Simulation summary

crystal	method	remark	dissociation energy (T = 0 K) [eV]
loss of Br⁻ from gaseous WBr3⁻ to give WBr2	ωB97M-V//ωB97X-D3(BJ)	not checked against measurements	2.60
gas-phase fragmentation of precursor ion [TiF4(OH2)]⁻ (a loose complex) to product ion [TiF4]⁻ by neutral loss of H2O	ωB97M-V//ωB97X-D3(BJ)	not checked against measurements	0.48
cleavage of free FeI(CO)3⁺ into FeI(CO)2 and CO with the charge remaining on FeI(CO)2	ωB97M-V//ωB97X-D3(BJ)	not checked against measurements; far from the other functionals; a ground state's spin is unsure	0.80
gas-phase reaction Al(SH)⁺ → Al + SH⁺	ωB97M-V//ωB97X-D3(BJ)	not checked against measurements	5.80
cleavage of free CFCl2I⁺ into CFClI and Cl with the charge retained on the Cl fragment	ωB97M-V//ωB97X-D3(BJ)	not checked against measurements	6.31
the gas-phase dissociation SnCl(NH2)2⁻ → Sn(NH2)2⁻ + Cl	ωB97M-V//ωB97X-D3(BJ)	not checked against measurements	4.78
cleavage of free RhFCl2⁺ into RhFCl and Cl with the charge retained on the Cl fragment	ωB97M-V//ωB97X-D3(BJ)	not checked against measurements; a ground state's spin is unsure	4.20
the gas-phase dissociation PdMe2⁻ → PdMe + CH3⁻	ωB97M-V//ωB97X-D3(BJ)	not checked against measurements	2.84